DFT results

compound & space group & method & result \\
\hline
Cs$_4$Au$_2$O & Pmma & r2SCAN+rVV10 & mass per unit volume 5.94 g cm⁻³; energy relative to competing phases 95 meV per atom; energy of cohesion 2.56 eV atom⁻¹ \\
ZrMnB$_4$ & Pbam & DFT-r2SCAN & formation enthalpy -0.7 eV atom⁻¹ \\